Al(CH3)3 adsorbed on the bare Nb(110) surface (molecularly adsorbed at 0.81 per nm²) was studied in r²SCAN+rVV10 (remark: at best metastable, as a reacted form is lower in r2SCAN+rVV10), where its length of the shortest adsorbate-to-surface Al-Nb bond equals 2.75 Å, its length of the shortest adsorbate-to-surface C-Nb bond equals 2.41 Å, its length of the shortest adsorbate-to-surface H-Nb bond equals 2.12 Å, its largest Al-C bond length change upon adsorption equals 0.267 Å and its largest C-H bond length change upon adsorption equals 0.105 Å.